* fluorinated monoclinic HfO2(001), with 7.6 bridging F per nm², then modified (O replaced by 2 F: 0.9 per nm²), recoil ejection of HfF4 from the surface, kick along the outward normal to the group HfF4 as a whole with ligands that it shared with its neighbours, which has 3 Hf-O and 3 F-Hf bonds to the surface and whose Hf lies 1.70 Å below the highest atom, 1.06 nm² cell at 0 K, one trajectory after a recoil of 12.74 eV: r²SCAN molecular dynamics (remark: may be off, as the trajectory didn't conserve energy well) kinetic energy of the HfF4 along the normal (at 16.79 fs) 10.70 eV, kinetic energy of the HfF4 along the normal (at 37.59 fs) 7.61 eV, kinetic energy of the HfF4 along the normal (at 58.58 fs) 5.51 eV, kinetic energy of the HfF4 along the normal (at 85.58 fs) 3.70 eV, kinetic energy of the HfF4 along the normal (at 117.35 fs) 2.71 eV, kinetic energy of the HfF4 along the normal (at 154.68 fs) 2.37 eV
* Co at the Σ19 (331)[1-10] symmetric tilt CSL boundary in fcc Cu, 0.9 solute atoms/nm²: RPBE (remark: the same calculation in r2SCAN missed its lab check; the solute's site lies off the boundary plane) segregation energy from its most stable site in bulk Cu (negative if bound) (most stable site) 0.02 eV
* near-interface O vacancy complexed with 2 F atoms at a-Al2O3/β-Ga2O3(-201), interface 1, 1.1 Å deep in β-Ga2O3: r2SCAN (remark: one site in one model; not checked against measurements) binding energy (positive if bound) relative to 2 free F atoms (charge 0 before and after) 7.65 eV, binding energy (positive if bound) relative to 2 free F atoms (Fermi level at mid-gap of β-Ga2O3) 7.65 eV, binding energy (positive if bound) relative to 2 free F atoms (Fermi level at the CBM of β-Ga2O3) 7.65 eV
* polar orthorhombic (Pca21) HfO2 with uncompensated vacancies on 3.12% of the O sites, (111) film at 0% biaxial strain, Hf32O62 cell, lowest unconstrained path found for polarization reversal in 32 formula units: r²SCAN+rVV10 volume per cation site (at the transition state) 33.27 Å³, calculated band gap (at the transition state) 1.62 eV
* p(2×2)-O/Ir(111) (0.25 ML, fcc hollow), Cl atom (bonded to Si; one of 2 alike) of intact adsorbed SiMeCl3, surface coverage 0.98 nm⁻²: r²SCAN ΔSCF on r²SCAN+rVV10 geometries (remark: not checked against measurements; at best metastable, as a reacted form is lower) initial-state part of the Cl 2p3/2 shift (relative to Cl bonded to Si in gaseous SiMeCl3, after adding the adsorbate-free surface's work function) 0.82 eV
* Ga3AlP4 (space group P-43m), Ag_Ga defect, chemically ordered alloy: HSE06 (remark: a charge may not be stable) highest stable charge 1 e
* zircon-type HfSiO4, La_Hf–Y_Hf complex, charge 0, spin 1, about C1 symmetry, nucleus: O with 1 Si at 1.62 Å, 1 Hf at 2.15 Å and 1 Y at 2.60 Å, 6.67 Å from the atom with the most spin: DD-PBE0 on HSE06 geometries (remark: the defect's images may have set the spin's place) isotropic ¹⁷O hyperfine coupling a -16.9 MHz, axial ¹⁷O hyperfine coupling b (A∥ = a + 2b) -39.1 MHz, quadrupole coupling eQVzz/h of ¹⁷O -8.51 MHz, net spin on the atom (in its Voronoi cell) 0.475 electrons
* Cl substituting for Al at the coincidence interface of NiAl(110) with N-terminated wurtzite AlN(000-1), one solute atom per 0.93 nm², matched at 8:11 surface cells, rotated by 12.4°, AlN strained by 3.7% and -2.7%: r2SCAN (remark: this method missed its lab check; an idealized interface, with no sites tried inside the AlN; the conductor would break within itself first) Rice-Wang change in the work of separation per solute atom (negative if embrittling) (solute on the NiAl fracture surface) -2.68 eV, change in the work of separation per area (solute on the NiAl fracture surface) -0.46 J/m²
* InGaZnO4 (space group P2/m), Rh_Ga defect, Ga and Zn ordered in rows, charge -1, spin 1/2, about Cs symmetry, nucleus: O with 2 Ga at 1.87 to 2.15 Å and 2 Zn at 1.99 Å, 3.67 Å from the atom with the most spin: r²SCAN on HSE06 geometries (remark: in a test radical the isotropic part was over 25% off the all-electron value) isotropic ¹⁷O hyperfine coupling a -10.7 MHz, axial ¹⁷O hyperfine coupling b (A∥ = a + 2b) -1.36 MHz
* O-site F dopant in amorphous InGaZnO (In/Ga/Zn = 10/1/1), site average: HSE06 (relaxed in HSE06) + transition-state theory with r²SCAN prefactors (remark: a learned potential made the glass; not checked against measurements; a lower hop is often missed; one hop doesn't show how mobile it is) log10 of the lowest-barrier hop's rate per second (charge +1, F moves to another place, at 100 °C) -9.9, log10 of the lowest-barrier hop's rate per second (charge +1, F moves to another place, at 250 °C) -3.2, log10 of the lowest-barrier hop's rate per second (charge +1, F moves to another place, at 400 °C) 0.5
* a-In-Ga-O (cation ratio In:Ga = 2:1), O atom (bonded to 2 In and 2 Ga; 3.54 Å from the defect) at interstitial H (charge -1; as H on metal; nearest metals In at 1.8 Å, In at 2.0 Å, In at 2.1 Å, Ga at 3.2 Å and In at 3.5 Å): LAK on r²SCAN geometries (remark: such values missed their lab check; a learned potential made the glass; usually not the lowest form at this charge) quadrupole coupling C_Q of ¹⁷O 3.07 MHz
* CH3CH2O on Rh(111) with 1.9 preadsorbed MeCp ligands per nm², lateral cell area: 1.57 nm²: optB88-vdW//rev-vdW-DF2 (remark: the same calculation in rev-vdW-DF2 missed its lab check on clean surfaces) formation energy (against CH4(g), H2O(g) and H2(g)) 1.23 eV
* diamond (C), Pd_C defect, charge 0, spin 1, about C3v symmetry, nucleus: C with 3 C at 1.48 to 1.51 Å and 1 Pd at 1.86 Å, 1.86 Å from the atom with the most spin, mean of 3 alike: HSE06 isotropic ¹³C hyperfine coupling a 22.6 MHz, axial ¹³C hyperfine coupling b (A∥ = a + 2b) 20.1 MHz, net spin on the atom (in its Voronoi cell) 0.328 electrons, net s spin on the atom (in its PAW sphere) 0.013 electrons, net p spin on the atom (in its PAW sphere) 0.214 electrons
* gaseous Ta(NtBu)(NMe2)3, name: (tert-butylimido)tris(dimethylamido)tantalum: binary-encounter-Bethe (BEB) theory on G0W0 levels//ωB97X-D3(BJ) (remark: not checked against measurements) total electron-impact ionization cross section at 8 eV 0.0801 Å², total electron-impact ionization cross section at 10 eV 1.48 Å², total electron-impact ionization cross section at 12 eV 3.35 Å², total electron-impact ionization cross section at 15 eV 8.09 Å², total electron-impact ionization cross section at 20 eV 18.5 Å², total electron-impact ionization cross section at 30 eV 33.1 Å²
* SiH3Cl* → SiH2Cl* + H* on Mo-precovered, Si-terminated tetragonal MoSi2(112) (19.4 Mo/nm²), lateral cell area: 1.24 nm²: rev-vdW-DF2 (remark: this method missed its lab check on clean surfaces' barriers; the path may rise further; only an estimate, as no saddle converged) energy of the transition state relative to the gas-phase reactant -0.68 eV
* O2/F-covered GaN(0001), 3 F per 4 top Ga, intact molecule, surface coverage 0.95 nm^-2: ωB97M-V//r²SCAN+rVV10 (remark: not checked against measurements; the slab has an unscreened polarization field) adsorption energy (negative if bound) -0.19 eV
* single aluminum adatom on Al(111) under a 3% biaxial tensile strain: RPBE (remark: the same calculation in r2SCAN+rVV10 missed its lab check on metal adatoms) adsorption energy from the free atom (negative if bound) -2.664 eV
* H-terminated Si0.5Ge0.5(100)-(2×1) (one H per dimer atom) after addition of 3.3 HF per nm², recoil ejection of H from the surface, 1.22 nm² slab at 0 K, H launched along the outward normal from 1.79 Å below the top atom, 1 bond to substrate Ge: r²SCAN molecular dynamics (remark: not checked against measurements) threshold recoil energy 3.27 eV, ratio of the threshold recoil energy to the frozen-atom removal energy 1.02
* clean Ru(0001), band of the C-O stretch of CO bonded to W (the higher in wavenumber of 2 such; one mode per cell) at the reacting site after the step W(CO)5* → W(CO)4* + CO* (earlier: W(CO)6 dissociates at its bond to CO), A_cell = 1.0 nm²: PBEsol (remark: not checked against measurements; the product may have lower forms) infrared intensity (per cell, field normal to the surface) 620 km/mol
* amorphous In-Ga-Zn oxide (In:Ga:Zn = 3:1:1), Zn atom (bonded to 5 O; 3.92 Å from the defect) at an O vacancy with one H 2.1 Å away (charge -1; as H on metal; the missing O was bonded to 1 In and 3 Zn; the metals nearest to the vacant site are Zn at 1.6 Å, Zn at 1.9 Å, In at 2.0 Å, Zn at 2.7 Å and Zn at 3.3 Å): r2SCAN (remark: not checked against measurements; a learned potential made the glass; it may ionize in a larger cell; metals trap two of the electrons, and in HSE06 such forms are almost never as stable as charge +1; without the cell's charged background, about 0.2 eV higher per unit of positive charge; with the core hole its sign may differ) initial-state Zn 1s binding-energy shift (relative to its element's mean in the defect-free film) -0.22 eV, initial-state Zn 1s binding-energy shift (relative to the same atom without the defect) 0.04 eV
* amorphous Al3O3N network, one N2 molecule, at one cell's bottleneck, in a ring of 6 Al, 1 N and 5 O atoms, centred 0.91 Å from the nearest atom of the undisturbed glass, closest contact N to Al 2.17 Å: r²SCAN+rVV10 (remark: not checked against measurements; a learned potential made the glass; bonds of the glass change; for the intact gas, which may also react with the glass) barrier to permeation (highest point of the easiest path through the glass, relative to the free gas) 4.91 eV, barrier to diffusion (highest point of the easiest path through the glass, relative to the lowest site) 3.15 eV, zero-point correction to the barrier to permeation 0.08 eV
* TiSi2 (space group Fddd), ruthenium atoms randomly occupying titanium lattice sites, 2.9 defects per 100 lattice sites, i.e. 9% of the Ti sublattice: r²SCAN on PBEsol geometries rough share of the projected density of states at the Fermi level (on Ti) 73 %, rough share of the projected density of states at the Fermi level (on Si) 17 %, rough share of the projected density of states at the Fermi level (on Ru) 10 %
* PdSi (space group Pnma), isolated [010] nanowire with a diameter of 0.47 nm, made, 4 atoms per unit cell, composition Pd2Si2: r2SCAN density of states at the Fermi level (broadened, with the Fermi level inside its gap) 0.104 states/(eV atom)
* ScF3(100) at its fivefold site, ligand transfer F* + AlCl(CH3)2 → CH3* + AlFCl(CH3), which hands CH3 to a top Sc atom (originally bonded to 5 F; already with 2 CH3 in place of as many F), 1.62 nm² cell: ωB97M-V//r²SCAN+rVV10 (remark: r2SCAN+rVV10 missed its lab check on barriers; a lower path may exist) activation barrier (from the adsorbed state) 2.74 eV, transition-state energy (relative to the separated reactants) 0.28 eV
* interstitial F in amorphous In-Ga-Zn-O with an In:Ga:Zn atomic ratio of 2:1:2, site average: HISS + transition-state theory with r²SCAN prefactors (remark: a learned potential made the glass; not checked against measurements; a lower hop is often missed; one hop doesn't show how mobile it is) log10 of the lowest-barrier hop's rate per second (charge -1, F moves to another place, at 100 °C) 2.3, log10 of the lowest-barrier hop's rate per second (charge -1, F moves to another place, at 250 °C) 5.4, log10 of the lowest-barrier hop's rate per second (charge -1, F moves to another place, at 400 °C) 7.1
* zinc-blende GaAs (space group F-43m), Cu on Ga's site next to Si on Ga's site, in its lowest form at each charge: DD-r²SCAN relaxation volume (charge 0) -8.4 Å³, slope of the formation energy with tensile biaxial strain in the (001) plane (charge 0, minimum over orientations) 31 meV/%, slope of the formation energy with tensile biaxial strain in the (001) plane (charge 0, maximum over orientations) 72 meV/%, slope of the formation energy with tensile strain under uniaxial stress along [110] (charge 0, minimum over orientations) 2 meV/%, slope of the formation energy with tensile strain under uniaxial stress along [110] (charge 0, maximum over orientations) 69 meV/%
* InN (P63mc) with S on 2.78% of the N sites (8.9×10²⁰ cm⁻³), periodic array of neutral dopants, at the undoped r2SCAN lattice, no spin-orbit coupling: HSE06 on r²SCAN geometries (remark: this method missed its lab check) calculated change in the band gap on doping (between the host-like band edges) -0.030 eV
* freestanding (112)-oriented tetragonal Hf0.5Zr0.5O2 (P42/nmc) thin film with a thickness of 8 cation layers, orientation given in the axes of a 3.6 × 3.6 × 5.2 Å cell, Hf planes alternating with Zr planes, 1 NH3 per surface, in-plane cell area 37 Å²: r²SCAN+rVV10 (remark: not checked against measurements; it may have no barrier to the lower form; sensitive to the arrangement of H; only metastable) effective coordination number in cation layer 7 (counted from the face with the higher vacuum level) 6.0, effective coordination number in cation layer 8 (counted from the face with the higher vacuum level) 5.7
* gas-phase formation of Sn(OH)3Cl and HCl from Sn(OH)2Cl2 and H2O by protonolysis: PW6B95-D3(BJ)//ωB97X-D3(BJ) reaction enthalpy at 298 K 58.5 kJ/mol
* bixbyite Y2O3(111) fluorinated to 3.1 bridge-bonded F atoms nm⁻², C atom (in C5HF6O2; bonded to H and 2 C) of reacted hexafluoroacetylacetone (enol) (split into C5HF6O2 (on Y) and H (on O)), surface coverage 0.52 nm⁻²: HSE06 ΔSCF on r²SCAN+rVV10 geometries (remark: not checked against measurements; other products may be lower; less sure, as electrons probably drifted into a level that the hole pulls down) core-level C 1s binding-energy shift (relative to C bonded to H and 2 C in gaseous Hhfac) -1.84 eV
* pristine p(2×2)-reconstructed Ge(100) with buckled dimers, surface Ge atom (bonded to 2 Ge, and to C of the adsorbate; level with the adsorbate-free surface's top heavy atom) beside reacted CH2 (inserted into a surface Ge-Ge bond), surface coverage 0.78 nm⁻²: r²SCAN on r²SCAN+rVV10 geometries (remark: other products may be lower) Bader charge of Ge (ground state) 0.35 e, Bader charge of Ge (with the core hole, counting its charge) 0.17 e
* hydroxylated α-cristobalite SiO2(101) (single silanols, 4.9 OH/nm²), band of the torsion of OH bonded to Si (one mode per cell) at the reacting site before the step O-HfI3* + H2S → O-HfI2(SH)* + HI (earlier: HfI4 binds at O-H and loses I as HI), A_cell = 1.6 nm²: rev-vdW-DF2 (remark: such values missed their lab check in r2SCAN+rVV10) harmonic wavenumber 449 cm-1